## a-InGaZnO (In:Ga:Zn = 2:1:1), O atom (bonded to 2 In and 1 Ga; 2.55 Å from the defect) at an O vacancy holding one H (charge -1; as H on metal; the missing O was bonded to 2 In and 1 Ga; nearest metals Ga at 1.5 Å, In at 1.7 Å, In at 2.3 Å, Ga at 3.8 Å and In at 3.9 Å)
LAK on r2SCAN geometries results
remark: such values missed their lab check; a learned potential made the glass; metals trap two of the electrons, and in HSE06 such forms are almost never as stable as charge +1
quadrupole coupling C_Q of ¹⁷O: 5.23 MHz

## amorphous indium zinc oxide with an atomic In:Zn ratio of 2:1, In atom (bonded to 6 O; 2.68 Å from the defect) at interstitial H (charge +1; as a hydroxyl; nearest metals Zn at 2.4 Å, In at 2.7 Å, In at 2.7 Å, Zn at 2.8 Å and In at 2.9 Å)
HSE06 on r2SCAN geometries results
remark: such values missed their lab check, which had only other elements; a learned potential made the glass; includes a lasting rearrangement of the glass
quadrupole coupling C_Q of ¹¹⁵In: 149 MHz

## low-density amorphous structure of InGaZnO4 at 5.53 grams per cubic centimetre, H atom (neighbours Ga at 1.56 Å (which has 3 O); nearest O at 2.28 and 2.43 Å) at interstitial H (charge -1; as H on metal; nearest metals Ga at 1.6 Å, In at 2.5 Å, In at 2.5 Å, Zn at 2.6 Å and Ga at 2.6 Å)
DFT (r2SCAN) results
remark: such values missed their lab check, which had only other elements; a learned potential made the glass; usually not the lowest form at this charge
quadrupole coupling C_Q of ²H: 0.075 MHz
field-gradient asymmetry η: 0.07

## S(OH)2⁺ → OH⁺ + S(OH) (gas phase)
ωB97M-V//ωB97X-D3(BJ) results
remark: not checked against measurements
dissociation energy at 0 K: 7.36 eV

## Ti(NH)I(a) → TiI(a) + NH(a), TiN(100), N/Ti termination
harmonic transition-state theory on r2SCAN+rVV10//rev-vdW-DF2 results
remark: the same calculation in rev-vdW-DF2 missed its lab check on barriers
log10 of the forward rate constant in s⁻¹ (200 °C): -15.2
log10 of the forward rate constant in s⁻¹ (300 °C): -10.3
log10 of the forward rate constant in s⁻¹ (400 °C): -6.9
log10 of the backward rate constant in s⁻¹ (300 °C, per site at unit coverages): 10.1

## amorphous In-Ga-Zn oxide (In:Ga:Zn = 2:1:3), O atom (neighbours Ga at 1.86 Å (which has 3 O), In at 2.14 Å (5 O), In at 2.16 Å (6 O); 2.9 Å from the defect) at an O vacancy (charge +1; the missing O was bonded to 1 In, 1 Ga and 2 Zn; nearest metals Ga at 1.8 Å, Zn at 2.2 Å, Zn at 2.3 Å, In at 2.5 Å and Zn at 3.5 Å)
LAK on r2SCAN geometries results
remark: a learned potential made the glass; this form is never the stable one in HSE06
net s spin on the atom (in its PAW sphere): 0.005 electrons
net p spin on the atom (in its PAW sphere): 0.044 electrons

## (001)-oriented polar orthorhombic Hf0.5Zr0.5O2 (space group Pca2_1) between short-circuited hafnium-terminated HfN(111) electrodes, 8 cation planes thick, ordered alloy, rock-salt HfN strained to fit the film, abrupt single-domain model, polarization counted from cubic fluorite, at the interface that the polarization points toward
r2SCAN+rVV10 results
remark: not checked against measurements; the electrode is strained by up to 5.3%; the film became distorted at an interface; the film reconstructed here
areal density of contacts from the film's O to the electrode's Hf: 22.7 per nm²
shortest length of contacts from the film's O to the electrode's Hf: 2.17 Å
mean length of contacts from the film's O to the electrode's Hf: 2.26 Å
areal density of contacts from the film's Hf to the electrode's Hf: 12.6 per nm²
shortest length of contacts from the film's Hf to the electrode's Hf: 3.02 Å
mean length of contacts from the film's Hf to the electrode's Hf: 3.35 Å

## amorphous HfO2 surface bearing 6.7 OH groups per nm², HfCl4 adsorbed on a full inhibitor layer of iodoethane (bound by EtI → C2H5* + I*; 1.7 per nm²), 1.19 nm² cell
r2SCAN+rVV10 results
remark: not checked against measurements; includes a rearrangement of the surface; one patch of a glass that a learned potential made
molecular adsorption energy (negative if bound): -1.74 eV

## Os (space group P63/mmc), free-standing 0.44 nm diameter [2-1-10] nanowire, 3 atoms per repeat
DFT (r2SCAN) results
remark: magnetic here, unlike the bulk, perhaps spuriously; another spin state competes
largest atomic magnetic moment: 0.73 μB
lowest atomic magnetic moment (negative if opposed to the largest): 0.64 μB
net sum of the atomic magnetic moments (per 3-atom cell): 2.01 μB

## transition state of the gas-phase ligand exchange Ir(Me-amd)(CO)2 + BH3 → IrH(CO)2 + BH2N(C(CH3)(NCH3))(CH3), singlet path, step 1 of 2; Me-amd: N,N'-dimethylacetamidinate
ωB97X-D3(BJ) results
B-N distance (bond that the reaction forms): 1.62 Å
B-N Mayer bond order (bond that the reaction forms): 0.66

## zinc-blende InAs, In-site Pd (Pd_In), in the growth that favours it most, with chemical potentials relative to the elements of -0.66 eV for Pd and -0.51 eV for In
r2SCAN+rVV10 with HSE06 band edges results
remark: a lower state may be missing; not checked against measurements
formation energy with Fermi level at valence band top (charge 0): 2.19 eV
formation energy with Fermi level at valence band top (charge -1): 2.75 eV
formation energy with Fermi level in mid gap: 2.19 eV

## amorphous gallium zinc oxide with an atomic Ga:Zn ratio of 1:5, O atom (bonded to 1 Ga and 3 Zn; 3.14 Å from the defect) at an O vacancy (charge +2; the missing O was bonded to 4 Zn; nearest metals Zn at 2.1 Å, Zn at 2.3 Å, Zn at 2.3 Å, Zn at 2.4 Å and Zn at 2.9 Å)
LAK on r2SCAN geometries results
remark: such values missed their lab check; a learned potential made the glass
quadrupole coupling C_Q of ¹⁷O: -1.98 MHz